With DFT-r2SCAN, we obtain for NiCoPd2 (No. 12) an average distance from the Pd site to its 12 nearest neighbors of 2.653 Å.

Calculations on Al4PdIr (No. 12) with DFT-r2SCAN yield an average distance from the Pd site to its 12 nearest neighbors of 2.746 Å.

With DFT-r2SCAN, we obtain for Pd3CoFe2 (No. 10) an average distance from the Pd site to its 12 nearest neighbors of 2.679 Å.